Simulation summary

compound & system & functional & result \\
\hline
isolated P⁰–Zn⁰ atom pair & lowest-lying electronic state obtained & scalar-relativistic r²SCAN & HOMO level at 0.2 Å separation -4.06 eV; HOMO level at 0.25 Å separation -3.74 eV; HOMO level at 0.3 Å separation -3.26 eV; HOMO level at 0.35 Å separation -2.15 eV; HOMO level at 0.4 Å separation -1.94 eV; HOMO level at 0.45 Å separation -2.17 eV \\
isolated Ar⁰–Pb⁰ atom pair & lowest-lying electronic state obtained & scalar-relativistic r²SCAN & HOMO level at 0.7 Å separation -3.56 eV; HOMO level at 0.8 Å separation -3.50 eV; HOMO level at 0.9 Å separation -3.57 eV; HOMO level at 1 Å separation -3.68 eV; HOMO level at 1.1 Å separation -3.76 eV; HOMO level at 1.2 Å separation -3.77 eV \\
isolated Zn⁰–Rh⁰ atom pair & lowest-lying electronic state obtained & scalar-relativistic r²SCAN & HOMO level at 2.2 Å separation -4.08 eV \\
an isolated pair of neutral F and Al atoms & lowest electronic state found & scalar-relativistic r²SCAN & HOMO level at 0.8 Å separation -3.08 eV; HOMO level at 0.9 Å separation -5.01 eV; HOMO level at 1 Å separation -5.37 eV; HOMO level at 1.1 Å separation -5.51 eV; HOMO level at 1.2 Å separation -5.64 eV; HOMO level at 1.3 Å separation -5.78 eV \\
isolated Sb⁰–Te⁰ atom pair & lowest-lying electronic state obtained & scalar-relativistic r²SCAN & HOMO level at 0.8 Å separation -3.23 eV; HOMO level at 0.9 Å separation -2.12 eV; HOMO level at 1 Å separation -2.23 eV; HOMO level at 1.1 Å separation -2.43 eV; HOMO level at 1.2 Å separation -2.63 eV; HOMO level at 1.3 Å separation -2.81 eV \\
isolated Cd⁰–Pt⁰ atom pair & lowest-lying electronic state obtained & scalar-relativistic r²SCAN & HOMO level at 1.5 Å separation -4.76 eV; HOMO level at 1.6 Å separation -4.76 eV; HOMO level at 1.8 Å separation -4.79 eV; HOMO level at 2 Å separation -4.51 eV; HOMO level at 2.2 Å separation -4.29 eV; HOMO level at 2.4 Å separation -4.33 eV \\
isolated K⁰–Fe⁰ atom pair & lowest-lying electronic state obtained & scalar-relativistic r²SCAN & HOMO level at 0.2 Å separation -4.14 eV; HOMO level at 0.25 Å separation -4.08 eV; HOMO level at 0.3 Å separation -2.87 eV; HOMO level at 0.35 Å separation -2.68 eV; HOMO level at 0.4 Å separation -2.47 eV; HOMO level at 0.45 Å separation -2.28 eV \\
an isolated pair of neutral O and Cd atoms & lowest electronic state found & scalar-relativistic r²SCAN & HOMO level at 0.5 Å separation -6.60 eV; HOMO level at 0.6 Å separation -6.50 eV; HOMO level at 0.7 Å separation -6.36 eV; HOMO level at 0.8 Å separation -6.30 eV; HOMO level at 0.9 Å separation -6.41 eV; HOMO level at 1 Å separation -6.53 eV \\
an isolated pair of neutral As and Sr atoms & lowest electronic state found & scalar-relativistic r²SCAN & HOMO level at 0.3 Å separation -3.84 eV; HOMO level at 0.35 Å separation -3.31 eV; HOMO level at 0.4 Å separation -2.73 eV; HOMO level at 0.45 Å separation -3.32 eV; HOMO level at 0.5 Å separation -4.02 eV; HOMO level at 0.6 Å separation -3.32 eV \\
neutral atomic platinum in the gas phase & most stable state found in spin-polarized calculations & scalar-relativistic r²SCAN & highest occupied orbital energy -5.53 eV \\
isolated He⁰–B⁰ atom pair & lowest-lying electronic state obtained & scalar-relativistic r²SCAN & HOMO level at 0.25 Å separation -7.00 eV; HOMO level at 0.3 Å separation -6.58 eV; HOMO level at 0.35 Å separation -6.37 eV; HOMO level at 0.4 Å separation -6.21 eV; HOMO level at 0.45 Å separation -6.09 eV; HOMO level at 0.5 Å separation -5.98 eV \\
an isolated pair of neutral C and La atoms & lowest electronic state found & scalar-relativistic r²SCAN & HOMO level at 1.6 Å separation -3.45 eV \\
isolated Sb⁰–Tl⁰ atom pair & lowest-lying electronic state obtained & scalar-relativistic r²SCAN & HOMO level at 1.5 Å separation -6.04 eV; HOMO level at 1.6 Å separation -5.87 eV; HOMO level at 1.8 Å separation -5.60 eV; HOMO level at 2 Å separation -5.35 eV; HOMO level at 2.2 Å separation -5.04 eV; HOMO level at 2.4 Å separation -4.76 eV \\
isolated Na⁰–Sc⁰ atom pair & lowest-lying electronic state obtained & scalar-relativistic r²SCAN & HOMO level at 2.6 Å separation -2.64 eV; HOMO level at 2.8 Å separation -2.64 eV \\
isolated Ne⁰–Sn⁰ atom pair & lowest-lying electronic state obtained & scalar-relativistic r²SCAN & HOMO level at 1.8 Å separation -4.07 eV; HOMO level at 2 Å separation -4.13 eV; HOMO level at 2.2 Å separation -4.20 eV; HOMO level at 2.4 Å separation -4.26 eV; HOMO level at 2.6 Å separation -4.31 eV; HOMO level at 2.8 Å separation -4.34 eV \\
isolated Be⁰–Cd⁰ atom pair & lowest-lying electronic state obtained & scalar-relativistic r²SCAN & HOMO level at 0.9 Å separation -4.42 eV; HOMO level at 1 Å separation -4.40 eV; HOMO level at 1.1 Å separation -4.38 eV; HOMO level at 1.2 Å separation -4.34 eV; HOMO level at 1.3 Å separation -4.27 eV; HOMO level at 1.4 Å separation -4.18 eV \\